Simulation summary

1. GaGeSb (space group P3̄m1, #164): DFT-PBEsol average DOS within approximately ±0.2 eV of the Fermi level 0.072 states/eV per atom
2. Co₂Pd₃Ru (space group P3m1, #156): DFT-PBEsol average DOS within approximately ±0.2 eV of the Fermi level 1.297 states/eV per atom, spin polarization near the Fermi level -30.05 %, highest spin moment of any atom 1.838 μB
3. CHf₂Pb₂ (space group R3̄m, #166): rMS-RPBEl average DOS within approximately ±0.2 eV of the Fermi level 0.621 states/eV per atom
4. AgAu₂In₂Ni (space group P3m1, #156): hybrid DFT (HSE06) average DOS within approximately ±0.2 eV of the Fermi level 0.243 states/eV per atom, VRH shear modulus G 21.97 GPa, Young's modulus (Voigt–Reuss–Hill average) 61.42 GPa, C11 153.4 GPa, C12 120.4 GPa, C13 63.09 GPa
5. NiRu₄Si₅ (space group C2/m, #12): DFT (r2SCAN) average DOS within approximately ±0.2 eV of the Fermi level 0.500 states/eV per atom
6. AuInNi₂Sn₄ (space group P3̄m1, #164), +0.5% (112̄0) biaxial strain: DFT-PBEsol average DOS within approximately ±0.2 eV of the Fermi level 0.415 states/eV per atom, strain energy E_s 0.436 meV per atom, avg. in-plane stress (+ = tension) 0.685 GPa
7. CuFe₂Se₄ (space group C2/m, #12): hybrid DFT (HSE06) (remark: doubtful: the cell isn't fully relaxed) average DOS within approximately ±0.2 eV of the Fermi level 0.267 states/eV per atom, spin polarization near the Fermi level 92.19 %, highest spin moment of any atom 3.015 μB
8. cubic double perovskite Ba₂CdO₆Os: DFT (LDA) average DOS within approximately ±0.2 eV of the Fermi level 0.592 states/eV per atom, spin polarization near the Fermi level 63.52 %, highest spin moment of any atom 0.914 μB
9. HfNiSi₄Zr₂ (space group Pm, #6), (010) plane strained biaxially by -2.25%, remaining dimensions unchanged: DFT (LDA) average DOS within approximately ±0.2 eV of the Fermi level 0.509 states/eV per atom
10. CuGa₄Rh₅ (space group P4/mmm, #123): MS-B86bl average DOS within approximately ±0.2 eV of the Fermi level 0.331 states/eV per atom
11. Se₄Sn₂Te₂Ti (space group C2/m, #12), -2% (001) biaxial strain: SG4 average DOS within approximately ±0.2 eV of the Fermi level 0.584 states/eV per atom
12. Au₃Y₄Zn (space group P4/mmm, #123), -2% (001) biaxial strain: r2SCAN+SOC average DOS within approximately ±0.2 eV of the Fermi level 0.563 states/eV per atom, avg. in-plane stress (+ = tension) -2.591 GPa
13. AsTe (space group Fm-3m), -1% uniaxial strain along [001]: DFT (r2SCAN) average DOS within approximately ±0.2 eV of the Fermi level 0.476 states/eV per atom, average band velocity magnitude at E_F 15.89 10⁵ m/s, strain energy E_s 1.054 meV per atom, uniaxial stress (+ tensile, − compressive) -1.405 GPa
14. MoPt₃ (space group Pmmm, #47): r2SCAN+SOC average DOS within approximately ±0.2 eV of the Fermi level 0.694 states/eV per atom, average band velocity magnitude at E_F 5.186 10⁵ m/s, energy relative to the Pmmn phase 30.27 meV per atom
15. GaSe (space group P63/mmc): M06-SX average DOS within approximately ±0.2 eV of the Fermi level 0.278 states/eV per atom, average band velocity magnitude at E_F 9.135 10⁵ m/s
16. AuTa (space group Cmme, #67): DFT (r2SCAN) average DOS within approximately ±0.2 eV of the Fermi level 0.668 states/eV per atom, average band velocity magnitude at E_F 5.052 10⁵ m/s, VRH shear modulus G 31.80 GPa, Young's modulus (Voigt–Reuss–Hill average) 90.27 GPa, ν (Hill average) 0.419, polycrystalline longitudinal sound velocity 3.586 km/s